Simulation summary

Within r2SCAN meta-GGA, C15b NdMgNi₄ is found to have an E_f of -0.27 eV/atom.

Within r2SCAN meta-GGA, Ni₂Ga₂Ge (P3̄m1) is found to have an E_f of -0.30 eV/atom.

Within r2SCAN meta-GGA, Ag5Zn8 (I-43m) is found to have an E_f of -0.03 eV/atom. Experiment gives Ag5Zn8 (I-43m) a formation enthalpy of -59.8 kJ/mol, or -0.0477 eV/atom (γ-brass, 298 K).

Ce₃As₂N₂ (C2/m) was studied in r2SCAN meta-GGA, where its E_f equals -1.58 eV/atom.